Computed values

r2SCAN+rVV10 gives the reaction PhCOOH → C7H5O2* + H* (by O-H scission, with the H going to the surface's N; PhCOOH = benzoic acid) on pristine TiN(100) (1.16 nm² surface unit cell) (remark: a structure isn't fully relaxed) a QTAIM charge of the reacting Ti atom at the transition state of 1.87 e, a QTAIM charge of the reacting N atom at the transition state of -1.78 e, a QTAIM charge of the reacting O atom at the transition state of -1.23 e and a QTAIM charge of the reacting H atom at the transition state of 0.55 e.